DFT results

Formula; System; Theory; Remark; Shortest Al–O bond [angstrom]; Longest Al-O bond distance [angstrom]
OH-terminated amorphous Al₂O₃ (7.2 OH nm⁻²); "surface Al atom (bonded to 4 O; 3.0 Å below the adsorbate-free surface's top heavy atom) beside reacted W(NtBu)2(NMe2)2 (turned into C12H31N4W (with H from the slab, on O)), coverage 0.45 per nm²"; r2SCAN+rVV10; "one small patch, and a learned potential made the glass; the surface is metastable, as it has a lower form; other products may be lower"; 1.74; 1.81